DFT results

At the r2SCAN+SOC level, Ir substituting for vanadium in CsCl-type VRu (sublattice concentration 1/16) shows a D(E) averaged from about 0.4 eV below to about 0.4 eV above EF of 1.141 states/eV per atom.